We ran hybrid DFT (HSE06) on HgMnSe2 (R-3m) and found that its calculated energy gap is 0.00 eV. When NbVB (I4/mmm) is calculated with DFT (r2SCAN), the number of 4d electrons per niobium atom in filled states is 4.1, the occupied Nb 4d band center relative to the Fermi level is -2.37 eV, the number of 3d electrons per vanadium atom in filled states is 4.0, the occupied V 3d band center relative to the Fermi level is -1.90 eV, the number of 2p electrons per boron atom in filled states is 2.6 and the occupied B 2p band center relative to the Fermi level is -2.81 eV. We ran r2SCAN+rVV10 on PbIBr2 (C2/m, No. 12) and found that its effective mass of electrons at an angle of 12° to [10−1] is 1.7 m₀, its electron effective mass me* along the b direction is 7.9 m₀ and its electron effective mass along a direction 29° from the reciprocal axis c* is 31 m₀. We ran DFT (r2SCAN) on Ni2AuAl (P4/mmm, No. 123) and found that its number of 3d electrons per nickel atom in filled states is 8.9, its occupied Ni 3d band center relative to the Fermi level is -1.52 eV, its number of 5d electrons per gold atom in filled states is 9.6, its occupied Au 5d band center relative to the Fermi level is -5.65 eV, its number of 3p electrons per aluminum atom in filled states is 2.4 and its occupied Al 3p band center relative to the Fermi level is -4.51 eV. When Sr3Pd2Ag7 (R-3m, No. 166) is calculated with DFT (r2SCAN), the CIELAB lightness is 79, the a* (CIELAB colour) is 8, the yellowness (b*) is 5 and the CIELAB chroma is 10. When La4BCl4 (C2/m, No. 12) is calculated with r2SCAN+rVV10, the density of states at the Fermi level is 0.43 per eV per atom. When GdYW2Si2C (Cm) is calculated with DFT (r2SCAN), the partial DOS of Gd 5d states at EF per eV and Gd atom is 0.26, the partial DOS of Gd 4f states at EF per eV and Gd atom is 0.025, the partial DOS of Y 4d states at EF per eV and Y atom is 0.26, the partial DOS of W 5d states at EF per eV and W atom is 0.46, the partial DOS of Si 3p states at EF per eV and Si atom is 0.068 and the partial DOS of C 2p states at EF per eV and C atom is 0.047. When BaHfTe3 (Pnma, No. 62) is calculated with r2SCAN+rVV10, the Hf NQCC (absolute value) is 669 MHz and the maximum hafnium nuclear quadrupole resonance (NQR) frequency is 143 MHz.